{"compound": "HfPtPd2Ge2", "space_group": "P2/m", "method": "PBE", "mean Hf-site bond distance (CN = 11) [Å]": 2.899}